{"formula": "Mn2C", "sg": "I4/mcm", "case": "on the lattice of Mn2B", "xc": "DFT-HSE06", "remark": "doubtful; without LO-TO splitting", "top optical phonon [cm⁻¹]": 572}
{"formula": "La2NiZnC", "sg": "P4/mmm", "xc": "r2SCAN+SOC", "density of states within about 0.4 eV of the Fermi level [states/eV per atom]": 0.773}
{"formula": "Ti3SnC", "sg": "Pm-3m", "xc": "DFT-PBEsol", "bulk modulus [GPa]": 162}
{"formula": "Cu₃AgIn₂", "sg": "P1", "xc": "DFT-PBEsol", "calculated band gap [eV]": 0.0}
{"formula": "BSF", "sg": "R3m", "xc": "r2SCAN+rVV10", "calculated smallest direct gap [eV]": 4.935}
{"formula": "MgPtCuGa", "sg": "F4̄3m", "xc": "RPA@r2SCAN", "energy of formation [eV per atom]": -0.5}
{"formula": "NaAcSeTe", "sg": "R3m", "xc": "DFT-HSE06", "calculated band gap [eV]": 2.7}
{"formula": "HfNb₂Se₅Te", "sg": "Cm", "xc": "rVV10", "density of states within about 0.2 eV of the Fermi level [states/eV per atom]": 0.604, "shear modulus (Hill average) [GPa]": 22.48, "Young's modulus (Hill average) [GPa]": 56.51, "Poisson's ratio (Hill average)": 0.257}
{"formula": "ScS₂", "sg": "C2/m", "xc": "DD-r2SCANH", "calculated band gap [eV]": 2.5}
{"formula": "VMoIrRh", "sg": "Pmmm", "xc": "DFT-PBEsol", "density of states within about 0.2 eV of the Fermi level [states/eV per atom]": 0.858, "mean Fermi velocity [10⁵ m/s]": 5.042, "shear modulus (Hill average) [GPa]": 148.6, "Young's modulus (Hill average) [GPa]": 382.3, "Drude plasma energy (mean over directions) [eV]": 7.232, "resistivity times mean free path, ρλ (mean over directions) [10⁻¹⁶ Ω m²]": 5.888}
{"formula": "ZrTiPd", "sg": "P4/mmm", "xc": "DFT-HSE06", "remark": "without LO-TO splitting", "top optical phonon [cm⁻¹]": 294}
{"formula": "Ag2CdVS2Te2", "sg": "Fmm2", "xc": "DFT-PBEsol", "density of states within about 0.2 eV of the Fermi level [states/eV per atom]": 0.364, "spin polarisation near the Fermi level [%]": 90.08, "largest spin moment on one atom [μB]": 1.020}
{"formula": "L12-ordered Au₃Cu", "case": "strained +2.4% in shear between [110] and [001]", "xc": "PET-OMat-S (machine-learned potential)", "energy relative to the unstrained cell [meV/atom]": 0.961, "shear stress [GPa]": 0.786}
{"formula": "SnPb2SiO8", "sg": "Immm", "xc": "DFT (LDA)", "volume [Å³ per atom]": 12}
{"formula": "AlPbP", "sg": "P3m1", "xc": "DFT (LDA)", "density of states within about 0.2 eV of the Fermi level [states/eV per atom]": 0.445}
{"formula": "In₂AlN₂Sb", "sg": "P3m1", "xc": "DFT-PBEsol", "energy of formation [eV per atom]": -0.1}
{"formula": "diiron silicide", "sg": "P3̄m1", "case": "strained +2.25% in shear between [0001] and [112̄0]", "xc": "DFT-PBEsol", "net moment [μB per atom]": 0.7}
{"formula": "Sn₆STe₅", "sg": "P3̄m1", "xc": "r2SCAN+rVV10+SOC", "energy of formation [eV per atom]": -0.3}
{"formula": "FeRu₃Ga₁₂", "sg": "Amm2", "xc": "HISS", "remark": "without LO-TO splitting", "top optical phonon [cm⁻¹]": 339}
{"formula": "B₃N₂P", "sg": "I4̄m2", "case": "-1.6% strain applied along the [110] axis", "xc": "PET-MAD-S 1.6 (machine-learned potential)", "volume [Å³ per atom]": 8}
{"formula": "ordered Zr₀.₅Ti₀.₅S₃", "sg": "Pm", "xc": "SevenNet-0+D3(BJ) (machine-learned potential)", "highest zone-centre vibration of the computed cell [cm⁻¹]": 561.7, "energy of mixing from ZrS3 and TiS3 in the P21/m structure [meV/atom]": 13.14}
{"formula": "ordered MgS₀.₅Se₀.₅", "sg": "R3̄m", "case": "(0001) in-plane biaxial strain of +1%", "xc": "DFT-PBEsol", "volume [Å³ per atom]": 19}
{"formula": "La₂Pd₂O₃N", "sg": "Fmmm", "xc": "DFT-r2SCAN", "volume [Å³ per atom]": 14}
{"formula": "TiMoSi₄C₆", "sg": "Pmm2", "xc": "DFT-PBEsol", "density of states within about 0.4 eV of the Fermi level [states/eV per atom]": 0.234, "shear modulus (Hill average) [GPa]": 82.28, "Young's modulus (Hill average) [GPa]": 218.7, "Poisson's ratio (Hill average)": 0.329, "longitudinal speed of sound in a polycrystal [km/s]": 8.901, "transverse speed of sound in a polycrystal [km/s]": 4.491}